Computed values

At the ωB97M-V//r2SCAN+rVV10 level, atomic H adsorbed on α-quartz SiO2(0001) with 9.7 geminal silanols per nm² (adsorbate density 0.70 nm^-2) (remark: the same calculation in r2SCAN+rVV10 missed its lab check) shows a binding energy to the surface (negative if bound) of 0.03 eV and a ΔE_ads relative to ½ H2(g) of 2.39 eV. At the RPBE-D3//r2SCAN+rVV10 level, HCl adsorbed on fluorinated anatase TiO2(001), with 4.7 terminal F per nm² (0.78 intact molecules per nm²) (remark: not checked against measurements; the real surface's reconstruction is left out) shows a binding energy to the surface (negative if bound) of -0.14 eV. At the rev-vdW-DF2//r2SCAN+rVV10 level, Hf(MeCp)2Me(OMe) adsorbed on hydroxylated α-Al2O3(0001), with 15.3 bridging OH per nm² (coverage 0.73 per nm², intact) (remark: not checked against measurements) shows a binding energy to the surface (negative if bound) of -0.88 eV. At the RPBE//rev-vdW-DF2 level, adsorbed MoCl5 on Mo(110) with preadsorbed Cl at 8.0 atoms/nm² (supercell area of 1.12 nm²) (remark: the same calculation in rev-vdW-DF2 missed its lab check on clean surfaces; the layer rearranges into a higher form than its reference, and a lower one may exist; an adsorbed state may be short-lived) shows a ΔE_ads (negative for stable adsorption) of 0.36 eV. At the rev-vdW-DF2 level, C6H6 on Ru(10-11) (remark: this method missed its lab check) shows a ΔE_ads (negative for stable adsorption) of -2.67 eV and a formation energy w.r.t. CH4(g) + H2(g) of 3.69 eV. According to RPBE-D3//r2SCAN+rVV10, ZnEt2 adsorbed on amorphous HfO2 with 6.7 F per nm² (coverage 0.84 per nm², intact) (remark: not checked against measurements; one small patch, and a learned potential made the glass; the surface is metastable, as it has a lower form; a bond of the surface opens) has a binding energy to the surface (negative if bound) of -0.74 eV. According to HSE06-D3//r2SCAN+rVV10, NH3 adsorbate on Ge(110) with a complete Ge–H termination layer (0.74 intact molecules per nm²) (remark: not checked against measurements) has a binding energy to the surface (negative if bound) of -0.17 eV. According to HSE06-D3//r2SCAN+rVV10, HCl at the OH-terminated Si(111) surface, one OH per topmost Si (0.87 intact molecules per nm²) (remark: not checked against measurements; partly dissociated, with a bond stretched by over 18%; an idealized termination) has a binding energy to the surface (negative if bound) of -0.54 eV. According to r2SCAN+rVV10, Co(0001) with adsorbed NH and no other surface species or termination layer (1.19 intact molecules per nm²) (remark: this method missed its lab check) has a binding energy to the surface (negative if bound) of -4.71 eV. At the RPBE//rev-vdW-DF2 level, Al(CH3CH(CH2)CH3)2(Me-amd)(ads) on CoAl(110) (Al/Co termination) (Me-amd: N,N'-dimethylacetamidinate) (remark: the same calculation in rev-vdW-DF2 missed its lab check; the program warned about an electronic state) shows a ΔE_ads (negative for stable adsorption) of 0.60 eV and a reaction energy to form it from solid aluminum and gaseous CH4, NH3 and H2 of 11.43 eV. According to rev-vdW-DF2//r2SCAN+rVV10, OH on a-Si3N4 with 4.3 NH2 and 4.3 NH per nm² (0.86 intact molecules per nm²) (remark: not checked against measurements; one small patch, and a learned potential made the glass; the surface is metastable, as it has a lower form; a bond of the surface opens) has a binding energy to the surface (negative if bound) of -2.96 eV. At the vdW-DF2 level, HNMe2 adsorbed on TiN(111), with a full layer of O in the places of the next N (1.08 intact molecules per nm²) (remark: not checked against measurements; an idealized termination; a bond of the surface opens) shows a binding energy to the surface (negative if bound) of -1.47 eV.